Calculated properties

compound; space group; case; method; remark; result
Ge atom occupying an Ta site in amorphous Ta50Si20N30; -; mean value over the sites sampled; PBEsol on r2SCAN geometries; "not checked against measurements; a learned potential made the glass"; substitutional energy with respect to bulk germanium and bulk tantalum 2.01 eV
monoclinic HfO2; P21/c; P on O's site, threefold O site, charge -1, P relaxed off the site, no free-carrier scattering, 1e20 defects/cm³, averaged over directions; r2SCAN + T-matrix and Boltzmann transport; "this method missed its lab check on dopants that give free carriers; the defect's scattering is probably a little low; the host's anharmonic force constants fit less well than usual"; "lattice contribution to thermal conductivity at room temperature including boundary scattering with Lb = 20 nm 4.48 W m-1 K-1; lattice contribution to thermal conductivity at room temperature including boundary scattering with Lb = 100 nm 6.54 W m-1 K-1; lattice contribution to thermal conductivity at room temperature including boundary scattering with Lb = 1000 nm 8.93 W m-1 K-1"
bare GaN(10-10); -; "surface N atom (bonded to 3 Ga, and to C of the adsorbate; level with the adsorbate-free surface's top heavy atom) beside intact adsorbed C2H4, coverage 1.01 per nm²"; PBEsol ΔSCF on r2SCAN+rVV10 geometries; its lab check passed, but had no case like this; "BE(N 1s) relative to E_vac of the surface prior to adsorption (single-line experimental calibration) 402.29 eV; EB(N 1s) − EB(substrate N 1s) 0.21 eV"
initially adsorbate-free β-Ga2O3(010) surface in a rearranged configuration, at an adsorbed HCl loading of 10.2/nm²; -; cell area 1.37 nm²; r2SCAN+rVV10; "a rebuilt layer, which a real surface needn't reach; from a provisional projection"; "average ICOHP of the Cl-Ga bonds for added Cl coordinated to 1 Ga -6.53 eV; average covalent bond order ICOBI between Cl and Ga for newly added Cl bonded to 1 Ga 0.83"
a-InGaZnO (In:Ga:Zn = 1:3:2); -; O atom (bonded to 1 In, 1 Ga and 1 Zn at 1.88 to 2.21 Å), undefected host, quenched structure no. 6; HSE06 on r2SCAN geometries; "such values missed their lab check; a learned potential made the glass"; oxygen-17 quadrupolar coupling C_Q -3.75 MHz
monolayer-H-terminated 4H-SiC(000-1), one H per surface C atom, after adsorbing 6.1 O per nm²; -; cell area 0.98 nm²; rev-vdW-DF2//r2SCAN+rVV10; "a rebuilt layer, which a real surface needn't reach; on the hexagonally stacked one of this polytype's two terraces; r2SCAN+rVV10 missed its lab check on level shifts; this coverage is unstable against its neighbours, or a lower structure was missed"; ΔV_vac relative to the unmodified surface, referenced to the bulk-like potential in the slab interior 0.20 eV
RuO4 adsorbed on Ru/Si-terminated CsCl-type RuSi(110) precovered with 4.1 N(CH3)2 per nm²; -; A = 0.97 nm²; RPBE//rev-vdW-DF2; "the same calculation in rev-vdW-DF2 missed its lab check on clean surfaces; the surface itself rearranges; the layer rearranges into a higher form than its reference, and a lower one may exist; an adsorbed state may be short-lived"; "ΔE_ads (negative for stable adsorption) -1.83 eV; adsorption energy relative to that on the clean surface (positive = destabilized) 1.32 eV"
molybdenum disilicide; I4/mmm, tetragonal; freestanding 2.94-nm-thick (110)-oriented thin film, 13-atomic-layer slab, ordered N adsorption on the top side at a coverage of 5.6 × 10¹⁴ atoms/cm²; RPBE on rescaled r2SCAN geometries; -; electronic density of states D(EF) per atom of the conducting material 0.170 states/(eV atom)
PtSSe on SnS2 with the S plane at the interface (S-Pt-Se upward), midway between AbC AbC and AbC BcA stacking; -; stacking written from the bottom layer up, anion sites capitalized, lattice mismatch fully accommodated by strain; HSE06-D3(BJ) on r2SCAN+rVV10 geometries; not checked against measurements; potential step ΔV (upper minus lower vacuum) 688.7 mV
a-InGaZnO (In:Ga:Zn = 1:1:2); -; "O atom (bonded to 1 In, 1 Ga and 1 Zn; 3.01 Å from the defect) at an O vacancy holding one H (charge -1; as H on metal; the missing O was bonded to 1 In, 1 Ga and 1 Zn; nearest metals Ga at 1.7 Å, In at 2.2 Å, Zn at 2.4 Å, Zn at 3.1 Å and Zn at 3.2 Å)"; DFT-r2SCAN; "such values missed their lab check; a learned potential made the glass; it may ionize in a larger cell; metals trap two of the electrons, and in HSE06 such forms are almost never as stable as charge +1"; "oxygen-17 quadrupolar coupling C_Q 5.33 MHz; asymmetry ηQ of the quadrupole coupling tensor 0.81"
InAl3P4; P-43m; Pt on In's site, an ordered alloy, with the pure elements as reservoirs; DFT-HSE06; "a hybrid suits this metal reservoir poorly; not checked against measurements"; charge-state -2 formation energy (EF at the VB maximum) 4.83 eV
amorphous oxide of In and Ga in the atomic ratio 1:2; -; "O atom (bonded to 2 In and 1 Ga; 2.13 Å from the defect) at an O vacancy with one H 4.3 Å away (charge +1; as H on metal; the missing O was bonded to 1 In and 2 Ga; the metals nearest to the vacant site are Ga at 1.9 Å, In at 2.0 Å, Ga at 2.3 Å, In at 2.9 Å and Ga at 3.5 Å)"; HSE06 on r2SCAN geometries; "such values missed their lab check; a learned potential made the glass"; oxygen-17 quadrupolar coupling C_Q 4.20 MHz
zinc blende boron nitride; -; iron-on-boron substitution, charge 0, spin 5/2, about Td symmetry, nucleus: B with 4 N at 1.54 to 1.57 Å, 5.13 Å from the atom with the most spin, mean of 12 alike; DFT-HSE06; in a test radical the isotropic part was over 25% off the all-electron value; "smallest-magnitude ¹¹B A-tensor principal component 0.06 MHz; ¹¹B principal hyperfine component A2 (intermediate in magnitude) -0.08 MHz; boron-11 HFC principal value (largest in magnitude) 0.53 MHz; core contribution to A_iso(¹¹B) -0.03 MHz"
amorphous oxide of Ga and Zn in the atomic ratio 1:5; -; "Zn atom (bonded to 4 O; 3.75 Å from the defect) at an O vacancy (charge 0; the missing O was bonded to 4 Zn; nearest metals Zn at 1.3 Å, Zn at 1.7 Å, Zn at 1.8 Å, Zn at 2.9 Å and Zn at 3.5 Å)"; LAK on r2SCAN geometries; "such values missed their lab check; a learned potential made the glass; the sign means little, as η is near 1"; C_Q (e²qQ/h) of ⁶⁷Zn 20.5 MHz
zinc(II) oxide; P63mc, hexagonal; cleavage fracture on (0001) planes, w-structure, fracture between planes separated by 1.98 Å, exposing Zn on one side and O on the opposite side; DFT-r2SCAN; may depend on the slab's thickness; unrelaxed cleavage energy at full separation 4.475 J/m²
C dangling bond back-bonded to three Si atoms near the Al2O3/4H-SiC(0001) interface; -; 0.9 Å into the 4H-SiC from interface 2, the C face, (000-1), of 4H-SiC against Al2O3, total charge 0, reaction: C-H → bare C + H in a nearby bond; DFT-HSE06; "one path at one site in one model; may include a change elsewhere in the stack; this method missed its lab check"; "Ea,fwd 3.14 eV; reverse activation energy 0.79 eV; reaction energy, ΔE 2.35 eV"
TiCl4 on Si-terminated C54 TiSi2(111) with preadsorbed CH3 (8.8 nm⁻²); -; A = 1.36 nm²; optB88-vdW//rev-vdW-DF2; "may include a further rebuilding of the surface; a rough estimate, and no saddle; the path's top lies elsewhere"; energy barrier for the molecule to penetrate the adlayer, relative to the gas phase 0.86 eV
reaction IrCp(CO)2* → IrCp(CO)* + CO* on Ir(111); -; -; harmonic transition-state theory on r2SCAN+rVV10//rev-vdW-DF2; "the same calculation in rev-vdW-DF2 missed its lab check on barriers; an adsorbate's ring lies on the surface, and has nearly left its metal"; "log10 k_fwd (s⁻¹) at 200 °C 9.7; log10 k_fwd (s⁻¹) at 300 °C 10.4; log10 k_fwd (s⁻¹) at 400 °C 10.9"
otherwise clean GaAs(001) with the α variant of the centred 4×4 reconstruction; -; "reaction PH3(g) + Cl* → PH2* + HCl(g) (exchange with a surface group; the molecule's H atom bonds to the surface group's Cl atom, and the rest of the molecule stays on the surface) at a surface Ga atom, H adsorbed on an adjacent As atom, dimer at the centre of its block, A = 1.28 nm²"; r2SCAN+rVV10; -; "zero-point energy correction to the activation energy from the adsorbed state -0.12 eV; ΔZPE of the transition state relative to the separated reactants -0.05 eV; change in zero-point energy on adsorption, before reaction 0.07 eV; ZPE(separated products) − ZPE(separated reactants) -0.03 eV"
O_i in a-In-Zn-O (In:Zn = 1:3); -; -; DD-PBE0; "a learned potential made the glass; not checked against measurements, and a related check on crystals missed"; "standard deviation over sites of the Fermi level at which charge states 0 and -2 have equal formation energy 0.12 eV; standard deviation over sites of the (0/-2) transition level above the valence band maximum 0.14 eV"
amorphous InGaZnO4 cooled from the melt at 270 K/ps; -; O atom (of those within 4 Å) whose 1s level changes most at an O vacancy (charge 0); r2SCAN with half a core hole; "such values missed their lab check; a learned potential made the glass; some sites may ionize in a larger cell; some sites aren't minima in HSE06; some sites include a lasting rearrangement of the glass"; "standard deviation (1σ) of the O K-edge absorption centroid shift over 32 sites 0.21 eV; defect-induced shift of the O K-edge XANES centroid for the same atom (mean of the 3 sites with 2 Ga + 1 Zn coordination) 0.10 eV; per-atom defect-induced shift of the O K-edge centroid, averaged over the 3 O sites coordinated by 2 In, 1 Ga and 1 Zn -0.11 eV; defect-induced shift of the O K-edge XANES centroid for the same atom (mean of the 3 sites with 2 In + 2 Zn coordination) -0.12 eV; O K-edge NEXAFS centroid shift from the defect-free reference at the same atom, averaged over 4 sites with 3 In nearest neighbors -0.10 eV; per-atom defect-induced shift of the O K-edge centroid, averaged over the 3 O sites coordinated by 1 In, 1 Ga and 1 Zn -0.17 eV"
amorphous oxide of In and Zn in the atomic ratio 2:1; -; "H atom (neighbours Zn at 1.71 Å (which has 3 O), In at 1.88 Å (5 O); nearest O at 2.60 and 2.64 Å; H at 2.26 Å) at an O vacancy holding two H (charge 0; as two H on metals; the missing O was bonded to 2 In and 2 Zn; nearest metals Zn at 2.1 Å, In at 2.3 Å, In at 2.5 Å, In at 3.0 Å and Zn at 3.3 Å)"; LAK on r2SCAN geometries; "such values missed their lab check, which had only other elements; a learned potential made the glass; includes a lasting rearrangement of the glass"; "NQCC C_Q for ²H 0.059 MHz; asymmetry ηQ of the quadrupole coupling tensor 0.29"
interstitial H in amorphous SnO2; -; charge -1, with H bonded to Sn at 1.83 Å, Sn at 2.06 Å, and 2.61 Å from the nearest O; DFT-r2SCAN; "a learned potential made the glass; this method's wavenumbers just missed their lab check"; "frequency of the highest harmonic H mode 1462 cm⁻¹; Bader charge of the hydrogen atom -0.44 e"
C on Si's site near the interface of SiO2 on 4H-SiC(11-20); -; 2.0 Å into the amorphous SiO2 from interface 2, at a site bonded to 1 C + 3 O; DFT-HSE06; "one site in one model; this method missed its lab check"; isotropic C-13 hyperfine coupling of the atom with the most spin at charge state +1 94.2 MHz
α-aluminium oxide; R-3c, rhombohedral; mercury-on-aluminum substitution, spin magnetic moments of 1 and 0 μB in charge states -2 and -3, respectively; DD-r2SCAN; -; "total mass-weighted distortion ΔQ (-2/-3) 2.30 amu^½ Å; max. atomic displacement, -2/-3 0.14 Å"
cubic diamond (carbon); -; substitutional sulfur paired with substitutional germanium, charge -1, spin 1/2, about Cs symmetry, nucleus: C with 4 C at 1.53 to 1.55 Å, 2.36 Å from the atom with the most spin, mean of 2 alike; r2SCAN on HSE06 geometries; -; local spin population from Voronoi analysis 0.017 electrons
a 3-atom Al cluster on Mo(110), with half a layer of O in threefold hollows (2×1); -; lowest form found, including any reaction with the surface; DFT-PBEsol; "the same calculation in r2SCAN+rVV10 missed its lab check; it reacts with the surface, and a lower structure may well be missing"; "Eb = [n E_adatom/slab − E_cluster/slab − (n − 1) E_slab]/n 0.61 eV; ΔE per atom relative to bulk metal -0.27 eV; cluster binding energy per atom with respect to atoms in vacuum (> 0 if bound) 4.08 eV"
bare ruthenium (0001) substrate; -; band of the umbrella of CH3 bonded to C (2 modes per cell) at the reacting site after the step ZnEt* → Zn* + Et* (earlier: ZnEt2 dissociates at its bond to Et), simulation cell of 1.0 nm²; DFT-PBEsol; "not checked against measurements; the product may have lower forms"; IR intensity per cell from the dynamic dipole normal to the surface 1.5 km/mol
originally adsorbate-free (111) facet of bixbyite Y2O3 after an uptake of 0.5 HBr per nm²; -; cell area 1.94 nm²; r2SCAN+rVV10; -; N_broken (back bonds, per cell) 0
reaction CCCC* → 2 C2* on Sc/Si-terminated ScSi(010) (axes c < a < b); -; -; optB88-vdW//rev-vdW-DF2; not checked against measurements; ΔrE for separately adsorbed species -0.29 eV
MoBr4 on Si-terminated Mo3Si(110) with 14.8 H atoms per nm² preadsorbed; -; A = 1.35 nm²; rev-vdW-DF2; "the layer rearranges into a higher form than its reference, and a lower one may exist; an adsorbed state may be short-lived"; "Bader net charge Q_ads -1.04 e; change in surface work function after adsorption -0.29 eV; highest harmonic vibrational frequency of the adsorbate 231 cm⁻¹"
adsorbate-free Cu(110) surface; -; ordered monolayer of the amine C18H39N (R-NH2 → RNH2*, R = octadecyl); rev-vdW-DF2; this kind of calculation missed its lab check; surface density that minimises the energy per adsorbed molecule (3.72, 4.46 and 5.58 compared) 4.46 molecules/nm²